Calculated properties

At the harmonic transition-state theory on rev-vdW-DF2 level, the elementary step Si2* → 2Si* on the Mo(321) surface (remark: this method missed its lab check on barriers) shows a log10 of the backward rate constant in s⁻¹ (300 °C, per site at unit coverages) of 8.3. At the harmonic transition-state theory on rev-vdW-DF2 level, the surface reaction Ru(CO)5* + O* ⟶ Ru(CO)4* + CO2* on the Ru(0001) slab (remark: this method missed its lab check on barriers; only an estimate, as no saddle converged; a reactant or product has no intact minimum) shows a log10 of the backward rate constant in s⁻¹ (300 °C, per site at unit coverages) of 2.4. According to harmonic transition-state theory on RPBE//rev-vdW-DF2, the reaction C2H6* → 2 CH3* on Si-terminated C54-TiSi2(111) has a log10 of the backward rate constant in s⁻¹ (300 °C, per site at unit coverages) of -5.7 and a log10 of the reaction probability per collision from the gas (300 °C) of -25.2. At the harmonic transition-state theory on optB88-vdW//rev-vdW-DF2 level, SiH3Cl* → SiH2Cl* + H* on the Si-terminated (10-11) surface of hexagonal MoSi2 (remark: the same calculation in rev-vdW-DF2 missed its lab check on barriers; a pose with a barely broken bond is lower; the saddle is mainly another motion than the bond's breaking; further bonds break past the saddle) shows a log10 of the backward rate constant in s⁻¹ (300 °C, per site at unit coverages) of 5.0.